First-principles data

compound, space group, theory, mass density [g cm⁻³], mean nearest-neighbor separation [angstrom], length of lattice vector a [angstrom], average nearest-neighbor distance around Sr (CN = 12) [angstrom], average nearest-neighbor distance around Ag (CN = 12) [angstrom]
SrAg3, Pm-3m, DFT-PBEsol, 7.743, 3.147, 4.451, 3.147, 3.147